Simulation summary

formula	space group	case	method	remark	result
the gas-phase dissociative electron attachment e⁻ + CHF=CH → CHFC⁻ + H	-	parent molecule: 2-fluorovinyl radical	B2GP-PLYP-D3(BJ)//ωB97X-D3(BJ)	not checked against measurements	thermodynamic threshold (T = 0 K) 2.29 eV
YMgTl	P-62m	r2SCAN structure	HSE06 + Boltzmann transport with a constant mean free path	not checked against measurements	transverse ordinary magnetoresistance Δρ/ρ$_{0}$ (three-axis mean, B × mean free path = 100 T·nm) 2.0 %; transverse ordinary magnetoresistance Δρ/ρ$_{0}$ (three-axis mean, B × mean free path = 1000 T·nm) 110 %; orbital Δρ$_{∥}$/ρ$_{0}$ averaged over three axes at Bℓ = 100 T·nm 0.55 %; orbital Δρ$_{∥}$/ρ$_{0}$ averaged over three axes at Bℓ = 1000 T·nm 12 %
polar orthorhombic (Pca21) Hf0.5Zr0.5O2 with Sc on 6.25% of the cation sites, compensating vacancies on 1.56% of the O sites and uncompensated vacancies on 1.56% of the O sites	-	stress-free, one quasi-random Hf15Zr15Sc2O62 cell, single domain, axis 1 the long one and 3 along the polarization as counted from fluorite	hybrid DFT (HSE06)	not checked against measurements	elastic tensor component C$_{44}$ 87 GPa; elastic tensor component C$_{55}$ 77 GPa; elastic tensor component C$_{66}$ 115 GPa
gas-phase reaction Ti(SiCl3)(NMe2)3 → Ti(NMe2)3 + SiCl3	-	-	PBE0-D3(BJ)	-	Ti-Si bond length to the leaving ligand in the reactant 2.587 angstrom; total Wiberg-Mayer bond order to the dissociating ligand 0.65; relaxed bond stiffness (inverse compliance) of the bond being cleaved 102 N/m; net Bader charge on the leaving group in the reactant -0.59 e; electronic dissociation energy to unrelaxed fragments 317 kJ/mol
the first intermediate in the aqueous cleavage of the Si-N bond of Si(NH2)3-NHCH3 (a cluster model of SiCN) by H3PO4	-	3 further explicit waters, etchant at 1 mol/L, associative path; at this point: adduct	B3LYP-D4/C-PCM	-	r(Si–N_leaving) 1.974 angstrom; new Si–O bond length 1.680 angstrom; angle between the newly formed bond and the leaving-group bond 86 °
InGaZnO$_{4}$ in a low-density amorphous state at 5.53 g/cm³	-	O atom (bonded to 2 In and 1 Zn; 3.95 Å from the defect) at an O vacancy holding two H (charge +2; as one H on metal and a hydroxyl; the missing O was bonded to 2 In and 1 Zn; nearest metals In at 2.1 Å, In at 2.1 Å, Zn at 2.6 Å, Zn at 3.6 Å and Zn at 3.6 Å)	DFT (r2SCAN)	not checked against measurements; a learned potential made the glass; without the cell's charged background, about 0.2 eV higher per unit of positive charge; with the core hole its sign may differ	O 1s binding energy shift in the initial-state approximation, relative to the O mean in the pristine film -0.56 eV; initial-state oxygen 1s core-electron binding energy minus that of the same atom without the defect 0.07 eV
WOCl$_{4}$ → WCl$_{4}$ + O (gas phase)	-	-	PBE0-D3(BJ)//ωB97X-D3(BJ)	not checked against measurements	bond dissociation energy (BDE) at 0 K 5.93 eV
SbF$_{2}$(OH)$_{4}$⁻ (aq)	-	octahedral coordination, spin singlet	ωB97M-V/SMD//B3LYP-D4 with no outer waters	-	antimony–fluorine Wiberg bond order (WBO) 0.45; minimum Sb–OH Wiberg bond order 0.59; largest Sb–O(hydroxo) Wiberg bond index 0.61
3C-gallium monophosphide	-	native P interstitial, charge +1, Cs symmetry, local vibrational mode: the 2nd highest of 6 found about its light atoms, mainly a stretch of Ga-P	HSE06 at r²SCAN's lattice	further local modes may be missing	harmonic vibrational frequency (64-site supercell, single k-point) 467 1/cm
cuprite dicopper oxide	-	Na interstitial defect	r²SCAN with HSE06 band edges	a lower state may be missing	zero-phonon transition energy for hole capture by the q = 0 defect 1.47 eV; Franck–Condon relaxation energy on hole trapping by the 0 charge state 0.18 eV; average vibrational quantum for hole capture by a center of charge 0 22 meV; classical activation barrier to radiationless hole capture at a centre of charge 0 2.29 eV; emission linewidth at 300 K for hole capture by the 0 charge state 0.23 eV
Ta$_{2}$O$_{5}$ in non-crystalline form	-	reaction Ta-O + H2O → Ta-OH + H-O of one molecule with one Ta-O bond, one typical bond, r = 2.05 Å, θ(Ta–O–Ta) = 108°/124° to it, nearest neighbors of attacked Ta: 6 O, of leaving O: 3 Ta	PBE0-D3(BJ) on r²SCAN+rVV10 geometries	the same calculation in r2SCAN+rVV10 missed its lab check on reaction energies; a learned potential made the glass; other bonds change too; the search is unsure in glasses with a metal; the attacked bond doesn't fully break	product-state energy with the free molecule plus empty glass as the zero of energy (negative = more stable) 0.09 eV
single Zr atom on free-standing graphene with a mono-H-terminated divacancy (4 rim atoms, one H each)	-	-	HSE06+rVV10 on r²SCAN+rVV10 geometries	not checked against measurements; leaving the opening costs more	trans-sheet penetration energy barrier measured from the as-landed position 1.36 eV
Rh	Fm-3m	under a constant hydrostatic tension of 2 GPa, in tension along [100], other stresses relaxed, stress and strain counted from the hydrostatic state	DFT (r2SCAN)	run without spin, though a magnetic state lies lower at the highest stress	lowest phonon frequency at 10% tensile strain (small-supercell wavevectors, translational modes excluded, negative if imaginary) 1.17 THz
cyclic adsorbate cyclo[CCHCHCHCHCH] on a Ni(111) slab	-	-	rev-vdW-DF2	-	nearest surface Ni distance from adsorbate C 1.94 angstrom; longest carbon-carbon bond length in the adsorbate 1.47 angstrom
gaseous InF2(OH)	-	name: difluoro(hydroxo)indium	CCSD(T)//ωB97X-D3(BJ)	not checked against measurements	vertical ionisation energy (VIE) 12.40 eV; IE_ad 11.27 eV; vertical electron affinity (VEA) 1.02 eV; AEA 2.03 eV; anion vertical detachment energy 3.16 eV
wurtzite GaN alloyed with Zn and Ti at 16.7% and 16.7% of the cation sites, respectively	-	zero stress, single Ga$_{32}$Zn$_{8}$Ti$_{8}$N$_{48}$ SQS, homogeneous polarization switching via the nonpolar h-BN-like phase	r²SCAN+rVV10	-	average volume per cation in the transition-state structure 22.33 Å^3; lattice parameter ratio c/a of the transition-state structure 1.377; computed E$_{g}$ (at the transition state) 0.98 eV
amorphous gallium-zinc oxide (1:2 Ga:Zn)	-	Zn atom (neighbours O at 1.90, 1.95, 2.02 and 2.08 Å; nearest metal Zn at 2.99 Å; 4.97 Å from the defect) at an O vacancy (charge +1; the missing O was bonded to 2 Ga and 2 Zn; nearest metals Ga at 1.7 Å, Zn at 2.4 Å, Zn at 2.7 Å, Ga at 2.9 Å and Zn at 3.3 Å)	HSE06 on r²SCAN geometries	a learned potential made the glass; it may ionize in a larger cell; this form is never the stable one in HSE06	atomic s spin population ρ$_{s}$ in the PAW sphere 0.001 electrons; p-projected spin density integrated over the atomic PAW sphere 0.001 electrons; d-projected spin population within the atomic PAW sphere 0.000 electrons
interstitial Ru in a-Si:H with 10 at.% H	-	net charge +2, Fermi energy at midgap, cell average over ground-state sites	DD-PBE0 on r²SCAN geometries	not checked against measurements; a learned potential made the glass; an electronic state is unsure; charge or spin leaves the guest in some cells; the glass settled further in some cells	solution energy relative to a free ruthenium atom -5.71 eV
(0001) surface of β-Si$_{3}$N$_{4}$ with NH$_{2}$ and NH coverages of 6.0 and 6.0 nm⁻²	-	surface N atom (bonded to 2 Si, and to Hf of the adsorbate; 1.4 Å below the adsorbate-free surface's top heavy atom) beside the adsorbed product of the step Hf-N-H* + Ti(NMe2)4 → Hf-N-Ti(NMe2)3* + HNMe2 (earlier: HfCl4 binds at N-H and loses Cl as HCl, then NH3 replaces the grafted group's Cl with NH2, releasing HCl (three times)), adsorbate coverage of 0.67 per nm²	HSE06 ΔSCF on r²SCAN+rVV10 geometries	its lab check passed, but had no case like this; the product may have lower forms	binding energy E$_{b}$ of the nitrogen 1s level with respect to the vacuum level of the surface without adsorbates (calibrated to one measured line) 399.56 eV; N 1s core-level shift with respect to the substrate line -0.88 eV
amorphous Al$_{2}$O$_{3}$ film on amorphous InGa$_{3}$Zn$_{2}$O$_{8}$	-	O atom (bonded to 1 Al at 1.75 Å, 1 Ga at 1.85 Å and 1 Zn at 1.97 Å; 3.9 Å from the defect's centre; 0.2 Å into the amorphous InGa3Zn2O8 from the interface) at an O vacancy with added 2 H (charge +2; 0.9 Å into the amorphous InGa3Zn2O8 from the interface) in a stack	HSE06 ΔSCF	atoms' shifts narrowly missed their lab check; one small model of the interface; includes a wider rearrangement of the stack	O 1s chemical shift from the average binding energy in the bulk-like region of the amorphous InGa$_{3}$Zn$_{2}$O$_{8}$ in the absence of the defect -0.17 eV
the gas-phase dissociative ionization e⁻ + AlMe2(OSiMe3) → AlMe2⁺ + OSiMe3 + 2 e⁻	-	-	ωB97M-V//ωB97X-D3(BJ)	not checked against measurements	thermodynamic threshold (T = 0 K) 11.93 eV
dissociation of adsorbed AlH$_{2}$I into AlH$_{2}$* and I* on Al-terminated Al$_{3}$Ta(110)	-	-	RPBE//rev-vdW-DF2	this method puts whole depositions too far uphill	reaction energy with each species adsorbed separately 0.43 eV
gaseous SiH3(NSi2H6)	-	name: trisilylamine (TSA)	ωB97M-V without VV10//ωB97X-D3(BJ)	not checked against measurements	α$_{iso}$ (static, electronic) 12.8 Å^3
a-Al$_{2}$O$_{3}$ (7.2 OH/nm²)	-	inhibitor layer of butyl(dimethylamino)dimethylsilane (bound by SiMe2(nBu)(NMe2) + H* → SiC6H15* + C2H7N), 1.11 nm² supercell	ωB97M-V//r²SCAN+rVV10	r2SCAN+rVV10 missed its lab check on layers' densities and losses; one patch of a glass that a learned potential made; the slab has a lower form	incremental reaction energy per molecule from 0 to 0.9 molecules per nm² -1.41 eV; incremental reaction energy per molecule from 0.9 to 1.8 molecules per nm² -1.35 eV; incremental reaction energy per molecule from 1.8 to 2.7 molecules per nm² -1.09 eV; incremental reaction energy per molecule from 2.7 to 3.6 molecules per nm² -0.40 eV
N-doped Si$_{3}$Ge (P-4m2, 1.5×10²¹ cm⁻³, 4.17% of Si sites substituted)	-	ordered alloy, periodic array of neutral dopants, site beside 4 Si, at the undoped r2SCAN lattice, site symmetry m, no spin-orbit coupling	DFT (r2SCAN)	not checked against measurements; another form is close in energy, and other methods may prefer it	energy of the conduction valley at 0.33 of the way from Γ to Z relative to the band edge (undoped host) 0.189 eV; change on doping in the energy of the conduction valley at 0.33 of the way from Γ to Z relative to the band edge -0.018 eV
gas-phase reaction Hf(SiMe3)(NMe2)3 → Hf(NMe2)3 + SiMe3	-	-	ωB97M-V//PBE0-D3(BJ)	not checked against measurements	bond dissociation enthalpy (BDE) at 298 K 293.5 kJ/mol; G(products) − G(reactants) at 298 K and 1 bar 237 kJ/mol; G(products) − G(reactants) at 500 K and 1 bar 197 kJ/mol; G(products) − G(reactants) at 700 K and 1 bar 157 kJ/mol
polar orthorhombic (Pca21) Hf$_{0.5}$Zr$_{0.5}$O$_{2}$ with Mg on 6.25% of the cation sites and compensating vacancies on 3.12% of the O sites	-	stress-free, one SQS (Hf$_{15}$Zr$_{15}$Mg$_{2}$O$_{62}$), homogeneous switching, polar layers become spacers and spacers become polar	DFT-LDA	not checked against measurements	activation barrier for ferroelectric switching 49.3 meV per formula unit; ΔE(reversed − initial), same dopant site occupancy 42.1 meV per formula unit; P$_{s}$ = ΔP/2 along the c axis 47.3 μC/cm²
the gas-phase reaction GeEt3 → GeEt2 + Et	-	-	ωB97M-V//PBE0-D3(BJ)	-	bond dissociation enthalpy (BDE) at 298 K 187.3 kJ/mol; G(products) − G(reactants) at 298 K and 1 bar 131 kJ/mol; G(products) − G(reactants) at 500 K and 1 bar 92 kJ/mol; G(products) − G(reactants) at 700 K and 1 bar 54 kJ/mol
uncovered (0001) face of ruthenium	-	O atom (bonded to C and Si, and to Ru of the surface) of intact adsorbed SiMe3(OMe), adsorbate coverage of 0.99 per nm²	RPBE ΔSCF on r²SCAN+rVV10 geometries	its lab check passed, but had no case like this	O 1s XPS peak position on a Fermi-referenced binding-energy scale calibrated with one measured line 532.48 eV
Al$_{3}$O$_{3}$N in non-crystalline form	-	one H2 molecule, guest stationary in the most stable position of one cell, its centre 2.21 Å from the nearest atom of the empty glass, nearest guest–host pair H–Al at 2.21 Å	r²SCAN+rVV10	a learned potential made the glass; for the intact gas, which may also react with the glass	highest harmonic frequency of the guest (host atoms fixed) 4310 1/cm; guest harm. vib. freq. (2nd highest, glass fixed) 780 1/cm; 3rd highest harmonic eigenfrequency of the guest with the glass immobilised 730 1/cm; 4th highest guest harmonic frequency in the frozen-host approximation 490 1/cm; 5th highest guest harmonic frequency in the frozen-host approximation 400 1/cm; 6th highest guest harmonic frequency in the frozen-host approximation 280 1/cm
In-Ga-Zn oxide (amorphous, 2:1:1 metal atomic ratio)	-	O atom (bonded to 2 In and 2 Zn at 1.97 to 2.24 Å), melt-quench model no. 1, without defects	DFT (r2SCAN)	such values missed their lab check; a learned potential made the glass; the sign means little, as η is near 1	¹⁷O C_Q -1.94 MHz; asymmetry parameter η of the electric field gradient tensor 0.95
oxo-transfer reaction Ni(CO)$_{3}$ + N$_{2}$O → NiO(CO)$_{3}$ + N$_{2}$ in the gas phase	-	-	transition-state theory with Eckart tunneling on PW6B95-D3(BJ)//ωB97X-D3(BJ)	the same calculation in ωB97M-V missed its lab check on rates; needs a change of spin, so may be far slower; a far lower saddle may exist; a path in another spin may be far faster	triplet-channel log₁₀[k$_{∞}$(100 °C)/(cm³ molecule⁻¹ s⁻¹)] -39.5; triplet-channel log₁₀[k$_{∞}$(200 °C)/(cm³ molecule⁻¹ s⁻¹)] -33.7; triplet-channel log₁₀[k$_{∞}$(300 °C)/(cm³ molecule⁻¹ s⁻¹)] -29.9; triplet-channel log₁₀[k$_{∞}$(400 °C)/(cm³ molecule⁻¹ s⁻¹)] -27.2